LAK on r²SCAN geometries predicts that a Ga atom (bonded to 4 O; 2.66 Å from the defect) at an O vacancy holding one H (charge +1; as H on metal; the missing O was bonded to 4 Ga; nearest metals Ga at 1.9 Å, Ga at 2.1 Å, Ga at 2.5 Å, Ga at 2.7 Å and Ga at 3.0 Å) in amorphous In-Ga oxide (In:Ga = 1:5) (remark: such values missed their lab check; a learned potential made the glass; the structure isn't a minimum in HSE06; includes a lasting rearrangement of the glass) has a ⁷¹Ga C_Q of -12.9 MHz.